Calculated properties

Task: estimate the PBEsol+DMFT result for TiCrP (space group No. 189).
Answer: largest lasting moment of a d shell in the paramagnet 0.234 μB, largest instantaneous moment of a d shell 1.918 μB and mass enhancement of the quasiparticles 1.272

Task: estimate the SG4 result for Hg substituting for Ga (site 3 of 3) in YCu6Ga6 (space group C2/m) (1 in 12).
Answer: density of states within about 0.4 eV of the Fermi level 0.269 states/eV per atom

Task: estimate the HSE06 result for In substituting for B in NaBTiO4 (space group No. 82) (1 in 5) (remark: doubtful: it includes the strain energy of another functional's geometry).
Answer: substitution energy 3.5 eV

Task: estimate the r2SCAN+SOC result for La2SnSe5 (space group No. 55).
Answer: density of states within about 0.4 eV of the Fermi level 0.129 states/eV per atom

Task: estimate the HSE06 result for an atomically thin sheet of NbW4S8Se2 (space group No. 8) (1 layer).
Answer: work function 5.9 eV

Q: What does HSE12s give for a (10-10)-oriented WCoGe surface (space group No. 189) (5.2 Å film) (remark: doubtful: it includes the strain energy of another functional's geometry)?
A: The surface energy is 1.7 J/m².

Q: What does r2SCAN give for a neutral Bi-on-I antisite defect in YbBi2O4I (space group No. 123) (32-atom cell) (remark: doubtful)?
A: The density of states within about 0.4 eV of the Fermi level is 1.510 states/eV per atom.

Task: estimate the r2SCAN result for Y3ScGe8 (space group No. 21).
Answer: density of states within about 0.4 eV of the Fermi level 0.358 states/eV per atom and energy of mixing from YGe2 and ScGe2 in the I41/amd structure 12.47 meV/atom